{"formula": "B9BaLiO15", "sg": "R3c", "xc": "r2SCAN meta-GGA", "nearest neighbours (B–O) [Å]": 1.35, "nearest neighbours (Li–O) [Å]": 1.91, "nearest neighbours (Ba–O) [Å]": 2.91}
{"formula": "C12H16CaN12O16Rb2", "sg": "C2/m", "xc": "r2SCAN + SOC", "valence spin splitting [meV]": 0.00, "valence spin splitting coefficient α [eV Å]": 0.00, "conduction spin splitting [meV]": 0.00, "conduction spin splitting coefficient α [eV Å]": 0.00}
{"formula": "In2NpO6", "sg": "P42/mnm", "xc": "r2SCAN meta-GGA", "electron density of states mass [m_e]": 2.6, "effective density of conduction states at 300 K [per cm³]": 1.1e+20, "distance to the next conduction band of its spin [eV]": 0.03, "hole density of states mass [m_e]": 33, "effective density of valence states at 300 K [per cm³]": 4.8e+21, "distance to the next valence band of its spin [eV]": 0.00}
{"formula": "Br2Mn2O5Ti2", "sg": "I4/mmm", "xc": "r2SCAN+U+rVV10", "calculated band gap [eV]": 2.3}
{"formula": "Sc3Cu4Ga7", "sg": "C2/m", "xc": "r2SCAN meta-GGA", "formation energy [eV/atom]": -0.5}
{"formula": "GeNiZr2", "sg": "P21/m", "xc": "r2SCAN meta-GGA", "remark": "metallic, and in good metals electrons carry most of the heat", "bulk over shear modulus": 2.11, "longitudinal sound speed [km/s]": 5.60, "transverse sound speed [km/s]": 3.02, "mean sound speed [km/s]": 3.37, "Debye temperature [K]": 384, "minimum lattice thermal conductivity [W/(m K)]": 0.95}
{"formula": "Ir2Nb3Ta3", "sg": "Pmm2", "xc": "r2SCAN meta-GGA", "unscreened plasma energy of free electrons [eV]": 3.98, "sunlight absorbed by an opaque piece [%]": 35, "daylight through a 10 nm film [%]": 11, "mean interband ε2 from 800 to 2500 nm": 57}
{"formula": "Ba3FeO5", "sg": "Pnma", "xc": "HSE06 hybrid DFT", "calculated band gap [eV]": 1.4}